CoBe3O [P-4m2] was studied in r2SCAN, where its crystal density equals 4.36 g/cm3, its ΔE vs. competing phases equals 53 meV atom⁻¹, its energy of cohesion equals 5.06 eV/atom and its Fermi-level density of states equals 0.18 per eV per atom. Within r²SCAN+rVV10, As$_6$F$_6$ [R$\bar{3}$m, no. 166] is found to have a crystal density of 3.88 g/cm3, a ΔE vs. competing phases of 269 meV atom⁻¹ and an energy of cohesion of 3.23 eV/atom. Within r2SCAN, Pa2GaAs [Cmcm] is found to have a crystal density of 10.64 g/cm3, a ΔE vs. competing phases of 98 meV atom⁻¹, an energy of cohesion of 5.28 eV/atom and a Fermi-level density of states of 1.07 per eV per atom. Within r2SCAN, NaSmS$_2$ [R$\bar{3}$m, no. 166] is found to have a crystal density of 4.16 g/cm3 and a ΔE vs. competing phases of -112 meV atom⁻¹. ZrMo$_2$O$_7$ [P2$_1$/c, no. 14] was studied in r²SCAN+rVV10, where its crystal density equals 5.61 g/cm3, its ΔE vs. competing phases equals 35 meV atom⁻¹, its energy of cohesion equals 6.39 eV/atom and its Fermi-level density of states equals 0.20 per eV per atom. Within r2SCAN, HgMnS$_2$ [Pna2$_1$, no. 33] is found to have a crystal density of 5.64 g/cm3, a ΔE vs. competing phases of 18 meV atom⁻¹ and an energy of cohesion of 3.06 eV/atom. Within r2SCAN, CaRu$_2$O$_5$ [P4$_2$/mnm, no. 136] is found to have a crystal density of 5.69 g/cm3, a ΔE vs. competing phases of 70 meV atom⁻¹ and an energy of cohesion of 5.28 eV/atom. Within r2SCAN, AgAlTi$_2$O$_6$ [C2/m, no. 12] is found to have a crystal density of 4.34 g/cm3, a ΔE vs. competing phases of 107 meV atom⁻¹ and an energy of cohesion of 6.05 eV/atom. Ba$_3$NiTe$_4$ [Cmcm, no. 63] was studied in r2SCAN, where its crystal density equals 5.27 g/cm3, its ΔE vs. competing phases equals 38 meV atom⁻¹, its energy of cohesion equals 4.08 eV/atom and its Fermi-level density of states equals 0.26 per eV per atom. ZnAl$_2$SnO$_6$ [Cm, no. 8] was studied in r²SCAN+rVV10, where its crystal density equals 5.42 g/cm3, its ΔE vs. competing phases equals 64 meV atom⁻¹ and its energy of cohesion equals 5.56 eV/atom. Within r²SCAN+rVV10, Y$_3$RuSb$_4$ [P4/nmm, no. 129] (no spin) is found to have a crystal density of 6.82 g/cm3, an energy of cohesion of 4.80 eV/atom and a Fermi-level density of states of 0.438 per eV per atom. LuFeAl$_2$ [Cmcm, no. 63] was studied in PBEsol, where its crystal density equals 7.12 g/cm3, its ΔE vs. competing phases equals 65 meV atom⁻¹ and its Fermi-level density of states equals 0.86 per eV per atom.